monoclinic ZrO2 (P21/c), C on O's site next to Mg on Zr's site, charge +1, spin 1/2, on the O site with 3 Zr at a mean 2.09 Å, about C1 symmetry, nucleus: Zr with 6 O at 2.02 to 2.33 Å and 1 C at 2.36 Å, 2.36 Å from the atom with the most spin by DD-PBE0 on HSE06 geometries (remark: this charge is never the stable one; the isotropic part is numerically unsure by about 3 MHz; the isotropic part lacks core polarization) => isotropic component of the ⁹¹Zr hyperfine tensor -0.71 MHz